DFT results

near-interface C dangling bond with three Si neighbours at nitrided SiO2 on the (0001) and (000-1) faces of 4H-SiC, 1.0 Å into the 4H-SiC from interface 2, the C face, (000-1), of 4H-SiC against nitrided SiO2 by TASK (remark: one site in one model; one charge is only metastable; the same calculation in HSE06 failed its lab check) -> defect level (+1/0) above EV of 4H-SiC -0.36 eV